Simulation summary

## clean α-Al2O3(0001), Ta atom (bonded to 5 F, and to 3 O of the surface) of intact adsorbed TaF5, surface coverage 0.73 nm⁻²
r²SCAN+rVV10 results
shortest bond length Ta-F: 1.86 Å
longest bond length Ta-F: 2.17 Å
shortest bond length Ta-O (to the surface): 2.09 Å
longest bond length Ta-O (to the surface): 2.22 Å
height above the adsorbate-free surface's top heavy atom: 1.5 Å

## bare β-Si3N4(0001), surface Si atom (bonded to 3 N, and to O of the adsorbate; 0.3 Å below the adsorbate-free surface's top heavy atom; one of 3 alike) beside intact adsorbed W(CO)6, coverage 0.67 per nm²
r²SCAN+rVV10 results
remark: the surface is metastable, as it has a lower form
shortest bond length Si-N: 1.72 Å
longest bond length Si-N: 1.76 Å
bond length Si-O (to the adsorbate): 1.63 Å

## substitutional Al at a Si dangling-bond site with two C and one N back bonds near the nitrided SiO2/4H-SiC(11-20) interface, 0.7 Å from interface 2, 4H-SiC side
HSE06 results
remark: one site in one model; a hybrid's energy for a metal is a doubtful reference; not checked against measurements
passivation reaction energy (negative if exothermic) exchanging atoms with fcc Al and Si (Fermi level at mid-gap of 4H-SiC): -1.13 eV

## amorphous In-Ga oxide (In:Ga = 3:1), H atom (of a hydroxyl; nearest O at 0.973 and 1.98 Å; its O has Ga at 2.05 Å (which has 6 O), In at 2.15 Å (6 O)) at interstitial H (charge +1; as a hydroxyl; nearest metals Ga at 2.2 Å, In at 2.6 Å, In at 3.0 Å, Ga at 3.1 Å and In at 3.2 Å)
r2SCAN results
remark: such values missed their lab check, which had only other elements; a learned potential made the glass
quadrupole coupling C_Q of ²H: 0.274 MHz
field-gradient asymmetry η: 0.07

## the reaction Mo((CH3)3CN)2* → Mo((CH3)3CN)* + (CH3)3CN* on Mo/N-terminated β-Mo2N(001)
r²SCAN+rVV10//rev-vdW-DF2 results
remark: the same calculation in rev-vdW-DF2 missed its lab check; the program warned about an electronic state
activation barrier from the adsorbed reactant: 1.86 eV

## beta-Ga2O3, substitutional N impurity at the O site (N_O), charge +1, at a 3-fold site of O, Cs symmetry, atom: the defect's N, with 1 O and 3 Ga as neighbours
r2SCAN results
on-site force constant (stiffest axis, with all other atoms held): 21.8 eV/Å²
on-site force constant (middle axis, with all other atoms held): 21.5 eV/Å²
on-site force constant (softest axis, with all other atoms held): 17.2 eV/Å²

## cubic BAs (No. 216), vacancy on the As sublattice (V_As), μ_tot(q = 0) = 1 μB, μ_tot(q = -1) = 0 μB
HISS results
remark: the same atoms are lower as another defect; the spin is unsure; may be a broken-symmetry spin state
mass-weighted displacement ΔQ between the charge states (0/-1): 0.83 amu^½ Å
largest displacement of an atom between the charge states (0/-1): 0.08 Å

## zinc-blende GaP (F-43m), Si on P's site, net spin 1 μB at charge 0 and 0 μB at charge -1
HSE06 + one-dimensional multiphonon theory results
remark: from an extrapolated curve; near or past the s-wave limit, so it only shows fast capture; such values missed their lab check badly, and real capture can be far faster
direct multiphonon capture cross-section at 300 K (hole capture at charge -1): 6.3e-13 cm²
direct multiphonon capture cross-section at 150 K (hole capture at charge -1): 9.9e-13 cm²
direct multiphonon capture cross-section at 450 K (hole capture at charge -1): 4.7e-13 cm²
direct multiphonon capture coefficient at 300 K (hole capture at charge -1): 9.1e-06 cm³/s
activation energy of the capture cross-section near 300 K (hole capture at charge -1): -0.02 eV

## LaF3(0001) surface, ligand transfer F* + AlCl(CH3)2 → CH3* + AlFCl(CH3), which hands CH3 to a top La atom (originally bonded to 9 F; already with 2 CH3 in place of as many F), 1.33 nm² slab cell
r²SCAN+rVV10 results
remark: the ligand ends on another atom
C-La distance in the product between the atoms that were meant to bond: 3.73 Å

## hydrolytic cleavage of the Si-O bond in aqueous Si(CH3)3-OH (a cluster representing a low-k OSG dielectric), pure water, 3 explicit water molecules added, direct reaction, no adduct formed
PBE0-D3(BJ)/SMD//B3LYP-D4 results
remark: this method missed its lab check
Gibbs energy barrier at 25 °C (largest rise from the reactants or any minimum reached first): 153.4 kJ/mol
log10 of the Eyring rate per bond in s⁻¹ (25 °C, in pure water): -14.1

## gaseous SiCl2(CO), name: carbonyldichlorosilicon
binary-encounter-Bethe (BEB) theory on G0W0 levels//ωB97X-D3(BJ) results
remark: not checked against measurements
total electron-impact ionization cross section at 10 eV: 0.0496 Å²
total electron-impact ionization cross section at 12 eV: 0.481 Å²
total electron-impact ionization cross section at 15 eV: 2.10 Å²
total electron-impact ionization cross section at 20 eV: 5.15 Å²
total electron-impact ionization cross section at 30 eV: 9.40 Å²
total electron-impact ionization cross section at 50 eV: 12.6 Å²

## aqueous cleavage of the Ge-O bond of Ge(GeH3)3-OGeH3 (a cluster model of germanium's native oxide) by HF with H3O⁺, microsolvated by 3 additional H2O, c(preassociated etchant) = 1 mol/L, associative path
PBE0-D3(BJ)/SMD//B3LYP-D4 results
remark: this method missed its lab check; no saddle was found, so a constrained structure stands in for it
Gibbs energy of the second transition state relative to the separated reactants (Ge-O breaks, 25 °C): 10.8 kJ/mol

## non-crystalline In–Ga–Zn oxide with [In]:[Ga]:[Zn] = 3:1:2, O atom (neighbours Ga at 1.86 Å (which has 4 O), In at 2.09 Å (5 O), In at 2.13 Å (5 O)), undefected host, quenched structure no. 5, broadening width 1 eV, energies corrected to reproduce the experimental peak in ZnO
r²SCAN with a full core hole results
remark: such values missed their lab check; a learned potential made the glass
onset of the O K-edge absorption (where the cross-section reaches 0.25 Mb): 531.76 eV
centroid of the O K-edge absorption (over 528 to 548 eV): 538.50 eV
peak energy of the O K-edge absorption (1st of 3 peaks): 534.5 eV
peak energy of the O K-edge absorption (2nd of 3 peaks): 537.6 eV
peak energy of the O K-edge absorption (3rd of 3 peaks): 540.2 eV

## elementary step cyclo[C(CH2O)CHCHCHCH]* → cyclo[C(CHO)CHCHCHCH]* + H* on the Pt(111) surface
RPBE//rev-vdW-DF2 results
remark: not checked against measurements
reaction energy (each species adsorbed separately): -0.33 eV

## the reaction Al(CH3)2Cl* → Al(CH3)Cl* + CH3* on Al/Co-terminated CoAl(110) precovered with 6.6 CO per nm², 0.91 nm² cell
harmonic transition-state theory on RPBE//rev-vdW-DF2 results
remark: the saddle has no imaginary mode on a rigid slab; the layer rearranges into a higher form than its reference, and a lower one may exist; may be too fast, as any rise to the separated fragments isn't counted
log10 of the reaction probability per collision from the gas (300 °C, if the layer doesn't block it): -16.9

## baddeleyite-type HfO2, defect pair of a substitutional S impurity at the O site and a H interstitial (S_O–H_i), charge 0, spin 1/2, on the O site with 3 Hf at a mean 2.08 Å, about C1 symmetry, nucleus: H with 1 S at 1.84 Å and 2 Hf at 1.98 to 2.36 Å, part of the defect and with the most spin
r²SCAN on HSE06 geometries results
remark: this charge is never the stable one
isotropic ¹H hyperfine coupling a: 664 MHz
axial ¹H hyperfine coupling b (A∥ = a + 2b): 8.04 MHz
net spin on the atom (in its Voronoi cell): 0.365 electrons

## amorphous In-Zn mixed oxide with a molar In-to-Zn ratio of 1:5, O atom (neighbours Zn at 1.91 Å (which has 4 O), Zn at 1.94 Å (4 O), Zn at 1.95 Å (4 O), Zn at 2.11 Å (4 O)), undefected host, quenched structure no. 4, broadening width 1 eV, energies corrected to reproduce the experimental peak in ZnO
r²SCAN with a full core hole results
remark: not checked against measurements; a learned potential made the glass
peak cross-section of the O K-edge absorption (1st of 2 peaks): 0.97 Mb
peak cross-section of the O K-edge absorption (2nd of 2 peaks): 1.14 Mb

## SiGe (F-43m) with 6.25% of the Ge atoms replaced by S (1.5×10²¹ cm⁻³), ordered alloy, neutral dopants in a periodic supercell, undoped r2SCAN lattice parameters
r2SCAN results
remark: not checked against measurements
mean linear lattice strain if the cell were freed: -0.027 %
linear lattice strain per dopant density: -0.18 Å³
calculated change in the band gap from the dopants' lattice strain alone: -0.001 eV

## amorphous Ga-Zn mixed oxide with a molar Ga-to-Zn ratio of 1:5, H atom (neighbours Zn at 1.62 Å (which has 3 O), Zn at 1.66 Å (3 O); nearest O at 2.44 and 2.91 Å) at an O vacancy holding one H (charge -1; as H on metal; the missing O was bonded to 5 Zn; nearest metals Zn at 2.0 Å, Zn at 2.0 Å, Zn at 2.2 Å, Zn at 2.4 Å and Zn at 2.5 Å)
r2SCAN results
remark: such values missed their lab check, which had only other elements; a learned potential made the glass; it may ionize in a larger cell; metals trap two of the electrons, and in HSE06 such forms are almost never as stable as charge +1
quadrupole coupling C_Q of ²H: 0.077 MHz
field-gradient asymmetry η: 0.36

## aqueous [Fe(CH2N5)(CH3N5)(OH)2(H2O)2], octahedral, sextet, ligand bound by 2 ring N, protonated at ring N; ligand, in any protonation state: 5-aminotetrazolate
B3LYP-D4/C-PCM with no outer waters results
O-H bond length of the most positive H: 0.971 Å
zero-point energy: 506.6 kJ/mol
coordination number of Fe: 6

## zinc blende AlN co-doped with 16.7% In and 16.7% La on the cation sites, zero pressure, one Al32In8La8N48 SQS
LDA results
remark: not checked against measurements; sensitive to the k-mesh or electronic state
energy relative to the wurtzite phase: 30.4 meV per formula unit

## adsorbate-free Si0.5Ge0.5(100) with p(2×2) dimer buckling, one impact of a neutral 5 eV H atom, normal incidence, impact parameters 0.80 Å to top-layer Ge and 1.81 Å to Ge at depth 1.5 Å, slab at 0 K, depth measured from the topmost host atom, positive inward
r²SCAN molecular dynamics results
remark: one trajectory, not a mean
distance from the projectile to its nearest atom (at 0.3 fs): 3.16 Å
distance from the projectile to its nearest atom (at 2.3 fs): 2.56 Å
distance from the projectile to its nearest atom (at 4.2 fs): 1.96 Å
distance from the projectile to its nearest atom (at 6 fs): 1.38 Å
distance from the projectile to its nearest atom (at 7.7 fs): 1.04 Å
distance from the projectile to its nearest atom (at 8.4 fs): 1.12 Å

## Ru (P63/mmc), Mg-O pair (Mg on Ru's site and interstitial O), 96-site supercell, 1.79 Å apart, sharing no host neighbours, O beside 3 Ru
PBEsol on rescaled r²SCAN geometries results
remark: not checked against measurements
binding energy (positive if they attract): 1.079 eV

## melt-quenched amorphous InGaZnO4 (quench rate 3 K/ps), Ga atom (bonded to 6 O; 3.31 Å from the defect) at interstitial H (charge -1; as a hydroxyl; nearest metals Ga at 2.4 Å, Zn at 2.4 Å, In at 2.5 Å, In at 2.8 Å and Ga at 3.3 Å)
LAK on r²SCAN geometries results
remark: such values missed their lab check; a learned potential made the glass; it may ionize in a larger cell; metals trap two of the electrons, and in HSE06 such forms are almost never as stable as charge +1; includes a lasting rearrangement of the glass
quadrupole coupling C_Q of ⁷¹Ga: 9.8 MHz